Computed values

bare TiN(100), MoO2Cl2 adsorbed on a full inhibitor layer of 1,2,4-triazole (bound by triazole → C2H2N3* + ½ H2; 5.6 per nm²), 1.78 nm² cell; transition-state theory on r2SCAN+rVV10 (remark: not checked against measurements; with estimated vibrations); Arrhenius Ea for molecular desorption at 400 °C 0.91 eV; log10 of the prefactor of molecular desorption in s⁻¹ at 400 °C 19.1; lg(k_des/s⁻¹), molecular desorption, T = 250 °C 10.3; lg(k_des/s⁻¹), molecular desorption, T = 400 °C 12.3
a-HfO₂ with a surface OH coverage of 6.7 per nm², HfCl4 adsorbed on a full inhibitor layer of pyrrole (bound by pyrrole + OH* → C4H4N* + H2O; 3.3 per nm²), less one molecule per cell,, 1.19 nm² surface unit cell; transition-state theory on r2SCAN+rVV10 (remark: not checked against measurements; one patch of a glass that a learned potential made; with estimated vibrations); Arrhenius Ea for molecular desorption at 250 °C 2.23 eV; log10 of the prefactor of molecular desorption in s⁻¹ at 250 °C 17.4; lg(k_des/s⁻¹), molecular desorption, T = 150 °C -9.1; lg(k_des/s⁻¹), molecular desorption, T = 250 °C -4.0; lg(k_des/s⁻¹), molecular desorption, T = 350 °C -0.6
bare (110) face of molybdenum, MoO2Cl2 adsorbed on a full inhibitor layer of pyrrole (bound by pyrrole → C4H4N* + ½ H2; 4.6 per nm²), less one molecule per cell,, 1.54 nm² surface unit cell; transition-state theory on rev-vdW-DF2//r2SCAN+rVV10 (remark: not checked against measurements; the inhibitors move aside, over an unknown barrier; with estimated vibrations); Arrhenius Ea for molecular desorption at 400 °C 3.85 eV; lg(k_des/s⁻¹), molecular desorption, T = 250 °C -18.9; lg(k_des/s⁻¹), molecular desorption, T = 400 °C -10.6; lg(k_des/s⁻¹), molecular desorption, T = 550 °C -5.4
bare (110) face of tungsten, MoOF4 adsorbed on a full inhibitor layer of aniline (bound by aniline → C6H6N* + ½ H2; 2.0 per nm²), 1.48 nm² surface unit cell; transition-state theory on rev-vdW-DF2//r2SCAN+rVV10 (remark: not checked against measurements; with estimated vibrations); Arrhenius Ea for molecular desorption at 400 °C 3.84 eV; lg(k_des/s⁻¹), molecular desorption, T = 250 °C -18.5; lg(k_des/s⁻¹), molecular desorption, T = 400 °C -10.2; lg(k_des/s⁻¹), molecular desorption, T = 550 °C -5.0
a-SiO₂ with a surface OH coverage of 4.1 per nm², CF3COOH adsorbed, 1.45 nm² surface unit cell; transition-state theory on ωB97M-V//r2SCAN+rVV10 (remark: not checked against measurements; one patch of a glass that a learned potential made; the slab has a lower form); Arrhenius Ea for molecular desorption at 250 °C 0.88 eV; lg(k_des/s⁻¹), molecular desorption, T = 150 °C 7.3; lg(k_des/s⁻¹), molecular desorption, T = 250 °C 9.3; lg(k_des/s⁻¹), molecular desorption, T = 350 °C 10.7; lg(k_des/s⁻¹), molecular desorption, T = 450 °C 11.6
bare (0001) face of ruthenium, MoCl5 adsorbed on a full inhibitor layer of trimethoxy(propyl)silane (bound by Si(nPr)(OMe)3 → SiC6H15O3* + ½ H2; 1.9 per nm²), less one molecule per cell,, 1.57 nm² surface unit cell; transition-state theory on rev-vdW-DF2//r2SCAN+rVV10 (remark: not checked against measurements; with estimated vibrations); Arrhenius Ea for molecular desorption at 400 °C 5.37 eV; lg(k_des/s⁻¹), molecular desorption, T = 250 °C -33.1; lg(k_des/s⁻¹), molecular desorption, T = 400 °C -21.6; lg(k_des/s⁻¹), molecular desorption, T = 550 °C -14.3
a-Al₂O₃ with a surface OH coverage of 7.2 per nm², MoCl5 adsorbed on a full inhibitor layer of benzenethiol (bound by PhSH + OH* → C6H5S* + H2O; 2.7 per nm²), less one molecule per cell,, 1.11 nm² surface unit cell; transition-state theory on r2SCAN+rVV10 (remark: not checked against measurements; one patch of a glass that a learned potential made; the slab has a lower form; with estimated vibrations); Arrhenius Ea for molecular desorption at 400 °C 1.59 eV; log10 of the prefactor of molecular desorption in s⁻¹ at 400 °C 19.4; lg(k_des/s⁻¹), molecular desorption, T = 250 °C 4.1; lg(k_des/s⁻¹), molecular desorption, T = 400 °C 7.5; lg(k_des/s⁻¹), molecular desorption, T = 550 °C 9.7
amorphous TiO2 with 4.1 OH per nm², tetrakis(dimethylamido)titanium adsorbed on a full inhibitor layer of butanethiol (bound by BuSH + OH* → C4H9S* + H2O; 2.7 per nm²), less one molecule per cell,, 1.46 nm² cell; transition-state theory on r2SCAN+rVV10 (remark: not checked against measurements; one patch of a glass that a learned potential made; with estimated vibrations); Arrhenius Ea for molecular desorption at 250 °C 1.55 eV; log10 of the prefactor of molecular desorption in s⁻¹ at 250 °C 20.7; lg(k_des/s⁻¹), molecular desorption, T = 150 °C 2.2; lg(k_des/s⁻¹), molecular desorption, T = 250 °C 5.8; lg(k_des/s⁻¹), molecular desorption, T = 350 °C 8.2
amorphous Ta2O5 with 4.7 OH per nm², MoOF4 adsorbed, 1.27 nm² cell; transition-state theory on optB88-vdW//r2SCAN+rVV10 (remark: not checked against measurements; includes a surface proton's move; one patch of a glass that a learned potential made; the slab has a lower form); Arrhenius Ea for molecular desorption at 250 °C 1.63 eV; lg(k_des/s⁻¹), molecular desorption, T = 150 °C -1.1; lg(k_des/s⁻¹), molecular desorption, T = 250 °C 2.6; lg(k_des/s⁻¹), molecular desorption, T = 350 °C 5.1; lg(k_des/s⁻¹), molecular desorption, T = 450 °C 6.9
amorphous Si₃N₄ with 4.3×10¹⁴ cm⁻² NH₂ and 4.3×10¹⁴ cm⁻² NH, HfCl4 adsorbed on a full inhibitor layer of methanesulfonic acid (bound by MeSO3H + NH2* → CH3SO3* + NH3; 3.4 per nm²), less one molecule per cell,, 1.16 nm² surface unit cell; transition-state theory on rev-vdW-DF2//r2SCAN+rVV10 (remark: not checked against measurements; a better pose may have been missed; one patch of a glass that a learned potential made; the slab has a lower form; with estimated vibrations); Arrhenius Ea for molecular desorption at 250 °C 1.07 eV; lg(k_des/s⁻¹), molecular desorption, T = 150 °C 5.5; lg(k_des/s⁻¹), molecular desorption, T = 250 °C 7.9; lg(k_des/s⁻¹), molecular desorption, T = 350 °C 9.6
bare (111) face of copper, iodoethane adsorbed, 0.88 nm² surface unit cell; transition-state theory on rev-vdW-DF2//r2SCAN+rVV10 (remark: this method missed its lab check on desorption); Arrhenius Ea for molecular desorption at 250 °C 0.57 eV; lg(k_des/s⁻¹), molecular desorption, T = 150 °C 9.2; lg(k_des/s⁻¹), molecular desorption, T = 250 °C 10.5; lg(k_des/s⁻¹), molecular desorption, T = 350 °C 11.4; lg(k_des/s⁻¹), molecular desorption, T = 450 °C 12.0
Cu₂O(100) model of the Cu native oxide, with 5.6 bridging OH sites per nm², (1,3-cyclohexadiene)(p-cymene)ruthenium adsorbed, 1.43 nm² surface unit cell; transition-state theory on rev-vdW-DF2//r2SCAN+rVV10 (remark: not checked against measurements; crowded by its periodic images); Arrhenius Ea for molecular desorption at 250 °C 0.91 eV; lg(k_des/s⁻¹), molecular desorption, T = 150 °C 7.4; lg(k_des/s⁻¹), molecular desorption, T = 250 °C 9.5; lg(k_des/s⁻¹), molecular desorption, T = 350 °C 10.9; lg(k_des/s⁻¹), molecular desorption, T = 450 °C 11.9
Si(100)-(2×1):H with one H per dimer atom, (1,3-cyclohexadiene)(p-cymene)ruthenium adsorbed, 1.18 nm² surface unit cell; transition-state theory on HSE06-D3(BJ)//r2SCAN+rVV10 (remark: not checked against measurements; crowded by its periodic images); Arrhenius Ea for molecular desorption at 250 °C 0.82 eV; lg(k_des/s⁻¹), molecular desorption, T = 150 °C 8.5; lg(k_des/s⁻¹), molecular desorption, T = 250 °C 10.4; lg(k_des/s⁻¹), molecular desorption, T = 350 °C 11.6; lg(k_des/s⁻¹), molecular desorption, T = 450 °C 12.5
amorphous MoO₃ with 4.1 OH/nm² (model of the native oxide on Mo), HfCl4 adsorbed on a full inhibitor layer of acetic acid (bound by AcOH + OH* → C2H3O2* + H2O; 4.1 per nm²), 1.46 nm² surface unit cell; transition-state theory on optB88-vdW//r2SCAN+rVV10 (remark: not checked against measurements; a structure isn't fully relaxed; one patch of a glass that a learned potential made; the reference layer relaxed to a lower form; with estimated vibrations); Arrhenius Ea for molecular desorption at 250 °C 1.25 eV; lg(k_des/s⁻¹), molecular desorption, T = 150 °C 2.9; lg(k_des/s⁻¹), molecular desorption, T = 250 °C 5.8; lg(k_des/s⁻¹), molecular desorption, T = 350 °C 7.7
hydroxylated monoclinic ZrO2(-111), with 4.5 bridging OH per nm², bis(ethylcyclopentadienyl)ruthenium adsorbed on a full inhibitor layer of butanethiol (bound by BuSH + OH* → C4H9S* + H2O; 3.0 per nm²), 1.33 nm² cell; transition-state theory on optB88-vdW//r2SCAN+rVV10 (remark: not checked against measurements; with estimated vibrations); Arrhenius Ea for molecular desorption at 250 °C 0.99 eV; lg(k_des/s⁻¹), molecular desorption, T = 150 °C 6.4; lg(k_des/s⁻¹), molecular desorption, T = 250 °C 8.7; lg(k_des/s⁻¹), molecular desorption, T = 350 °C 10.2